Formula; Symmetry; Case; Theory; Computed band-gap energy [eV]
tetragonal PbSnHf2O6; P4/mmm, no. 123; under 9 GPa pressure; DFT (PBEsol); 1.96